Formula  Symmetry  System  Method  Remark  Result
WReS4  P-6m2, No. 187  -  r2SCAN+D3(BJ)  without LO-TO splitting  highest optical phonon frequency at Γ 432 cm^-1
AgZn2InO4  I-42m, No. 121  uniaxial strain ε = -1% along [110]  r2SCANh  -  calculated bandgap 0.89 eV
BaSb  P-6m2, No. 187  -  r²SCAN  -  bulk modulus K 29 GPa
ZrTaMo2  Fm-3m, No. 225  -  HSE06  doubtful: it includes the strain energy of another functional's geometry  formation enthalpy 0.00 eV per atom